We ran optB88-vdW//r2SCAN+rVV10 on tricarbonyl(trimethylenemethane)ruthenium adsorbed on a full inhibitor layer of butyl(dimethylamino)dimethylsilane (bound by SiMe2(nBu)(NMe2) → SiC8H20N* + ½ H2; 1.3 per nm²), less one molecule per cell, on clean copper (111) surface (1.48 nm² cell) (remark: not checked against measurements) and found that its molecular adsorption energy (negative if bound) is -0.65 eV. When TaCl5 adsorbed on a full inhibitor layer of butanethiol (bound by BuSH → C4H9S* + ½ H2; 6.1 per nm²) on clean tungsten (110) surface (1.48 nm² cell) is calculated with r2SCAN+rVV10 (remark: not checked against measurements), the molecular adsorption energy (negative if bound) is -0.69 eV. When the reaction [C4H9S]* + Ru(tmm)(CO)3 → [C4H9S]Ru(tmm)(CO)2* + CO (Ru(tmm)(CO)3 = tricarbonyl(trimethylenemethane)ruthenium) at a full inhibitor layer of butanethiol (bound by BuSH + F* → C4H9S* + HF; 4.2 per nm²) on HfO2 (amorphous, 6.7 surface F per nm²) (1.19 nm² cell) is calculated with rev-vdW-DF2//r2SCAN+rVV10 (remark: not checked against measurements; one patch of a glass that a learned potential made; the slab has a lower form), the reaction energy (from the separated reactants to the adsorbed products) is 1.41 eV and the reaction energy (from the separated reactants to the separated products) is 1.57 eV. When triisobutylaluminium adsorbed on a full inhibitor layer of (dimethylamino)trimethylsilane (bound by SiMe3(NMe2) → SiC5H14N* + ½ H2; 1.9 per nm²) on clean ruthenium (0001) surface (1.57 nm² cell) is calculated with r2SCAN+rVV10 (remark: the inhibitors move aside, over an unknown barrier), the shortest distance from the molecule's Al to an inhibitor's N is 2.12 Å, the height of the precursor's Al above the undisturbed layer's top heavy atom is 0.4 Å and the net Bader charge of the adsorbed molecule is 0.00 e. We ran transition-state theory on rev-vdW-DF2//r2SCAN+rVV10 on dicobalt hexacarbonyl tert-butylacetylene adsorbed on a full inhibitor layer of aniline (bound by aniline → C6H6N* + ½ H2; 4.5 per nm²) on TiN (100), bare (1.78 nm² cell, gas at 10 Pa) (remark: not checked against measurements; with estimated vibrations) and found that its log10 of the equilibrium fractional coverage by the intact molecule, ignoring reactions (250 °C) is -10.7. We ran optB88-vdW//r2SCAN+rVV10 on the reaction MoOCl4 → MoOCl4* (with its Mo=O added across a bond of the surface's Si, which opens) on SiO2(101) (α-cristobalite, 4.9 surface Cl/nm²) (1.63 nm² cell) (remark: r2SCAN+rVV10 missed its lab check on barriers) and found that its activation barrier (from the adsorbed state) is 2.19 eV and its transition-state energy (relative to the separated reactants) is 1.58 eV. When the reaction [C6H6N]* + InMe3 → Me* + [C6H6N]InMe2 (InMe3 = trimethylindium) at a full inhibitor layer of aniline (bound by aniline + OH* → C6H6N* + H2O; 4.5 per nm²) on a-Al2O3 (7.2 OH/nm²) (1.11 nm² cell, gas at 10 Pa) is calculated with transition-state theory on optB88-vdW//r2SCAN+rVV10 (remark: not checked against measurements; one patch of a glass that a learned potential made; the slab has a lower form; with estimated vibrations), the log10 of the rate constant of the reaction from the adsorbed state in s⁻¹ (250 °C) is -11.3.